DFT results

## Si hopping along O-Si⁴⁺-O at a rough Si(001)/SiO2 interface (around 22: Si-O-Si 145° and 130°)
HSE06 results
formation energy referenced to the atom in crystalline Si: 4.79 eV